Calculated properties

Formula & Method & Calculated smallest direct gap [eV] & expt. \\
\hline
cubic Cu3N & SCAN & 0.831 & Cu3N (Pm-3m): smallest direct gap = 1.79 eV (direct Tauc gap, N-rich film sputtered in pure N2 at 3.5 Pa, surface oxidised, transmission) \\